DFT results

compound	system	theory	remark	oxygen-17 quadrupolar coupling C_Q [MHz]
InGaZnO4 (amorphous)	O atom (bonded to 1 In, 1 Ga and 1 Zn; 3.03 Å from the defect) at an O vacancy holding two H (charge 0; as two H on metals; the missing O was bonded to 2 Ga and 1 Zn; nearest metals Ga at 1.7 Å, Ga at 1.9 Å, Zn at 2.0 Å, Zn at 3.8 Å and In at 3.9 Å)	LAK on r2SCAN geometries	such values missed their lab check; a learned potential made the glass	4.29